First-principles data

isolated neutral Kr–Os diatomic system, lowest-energy electronic solution found, vs. two non-interacting atoms by scalar-relativistic Hartree-Fock (remark: not checked against measurements; lacks spin-orbit coupling, which matters here) → interaction energy (3 Å apart) 0.516 eV, interaction energy (3.25 Å apart) 0.307 eV
In in I4/mmm by RPBE + Boltzmann transport with electron-phonon scattering (remark: the same calculation in r2SCAN missed its lab check on Hall coefficients for a constant mean free path; the functionals disagree on the Hall coefficient's sign) → ordinary weak-field Hall coefficient at 295 K (negative if electron-like) (field along a) -0.229 ×10⁻¹⁰ m³/C, ordinary weak-field Hall coefficient at 295 K (negative if electron-like) (field along c) 0.086 ×10⁻¹⁰ m³/C, ordinary weak-field Hall coefficient at 295 K (negative if electron-like) (averaged over directions) -0.124 ×10⁻¹⁰ m³/C, phonon-limited Hall mobility at 295 K (from the means over directions) 1.1 cm²/(V s)
methylated a-SiO2 slab modeling SiOCH, bearing 2.8 Si-CH3 groups and 1.4 OH groups per nm², reaction benzaldehyde → C7H6O(CH3)* (in which the surface's Si-C bond parts, with what it took from the surface in brackets), at a gas pressure of 10 Pa, in a 1.45 nm² simulation cell by transition-state theory on ωB97M-V//r²SCAN+rVV10 (remark: r2SCAN+rVV10 missed its lab check on sticking probabilities; a lower, reacted state exists; one patch of a glass that a learned potential made; the slab may have a lower form; with estimated vibrations) → log10 of the net rate per site in s⁻¹, ignoring competing reactions (150 °C) -29.6, log10 of the net rate per site in s⁻¹, ignoring competing reactions (250 °C) -24.2, log10 of the net rate per site in s⁻¹, ignoring competing reactions (350 °C) -20.5, log10 of the net rate per site in s⁻¹, ignoring competing reactions (450 °C) -17.8
CH3CH2CH2 adsorbed on Al/Rh-terminated RhAl(110) by RPBE//rev-vdW-DF2 (remark: the same calculation in rev-vdW-DF2 missed its lab check) → formation energy (against CH4(g) and H2(g)) 2.78 eV
amorphous In-Ga-Zn oxide (In:Ga:Zn = 1:1:2), O atom (neighbours Ga at 1.86 Å (which has 4 O), Zn at 2.02 Å (4 O), Zn at 2.10 Å (4 O), In at 2.34 Å (5 O); 2.66 Å from the defect) at interstitial H (charge -1; as H on metal; nearest metals Ga at 1.7 Å, In at 1.9 Å, Zn at 2.7 Å, In at 3.1 Å and Zn at 3.2 Å) by DFT-r2SCAN (remark: not checked against measurements; a learned potential made the glass; usually not the lowest form at this charge; without the cell's charged background, about 0.2 eV higher per unit of positive charge; with the core hole its sign may differ) → initial-state O 1s binding-energy shift (relative to its element's mean in the defect-free film) 0.61 eV, initial-state O 1s binding-energy shift (relative to the same atom without the defect) 0.53 eV
the gas-phase dissociative electron attachment e⁻ + CF3C≡CH → CF3CC + H⁻, parent molecule: 3,3,3-trifluoropropyne by r²SCAN-D4//ωB97X-D3(BJ) (remark: not checked against measurements) → thermochemical threshold energy at 0 K 4.94 eV
gas-phase ion-pair formation e⁻ + AlMe2(CH2SiMe3) → AlMe(CH2SiMe3)⁺ (rearranged) + CH3⁻ + e⁻ by ωB97M-V//ωB97X-D3(BJ) (remark: not checked against measurements) → thermochemical threshold energy at 0 K 9.11 eV
splitting of surface-bound BN into adsorbed boron and nitrogen atoms on Rh(211) by r²SCAN+rVV10//rev-vdW-DF2 (remark: not checked against measurements; the slab's lower magnetic state isn't used) → reaction energy (each species adsorbed separately) -0.14 eV